The reaction Si-H + HBr → Si-Br + H2 of one molecule with one Si-H bond in SiN:H (Si-rich, amorphous, H content 13 at.%, model Si52N56H16) (at one 1.48 Å bond picked as typical, with the attacked Si bonded to 1 H, 2 N and 1 Si, and the leaving H to 1 Si, with the molecule beside it, before it reacts) was studied in r2SCAN+rVV10 (remark: the glass is a bond-switching model; other bonds change too; the molecule is no longer intact at the start), where its Si–H distance (attacked atom to leaving atom) equals 5.47 Å, its distance from the molecule-derived Br to the attacked Si site equals 3.69 Å, its interatomic distance between the reacting molecule's Br and the migrating H equals 2.76 Å and its leaving-H to transferred-H distance equals 4.25 Å.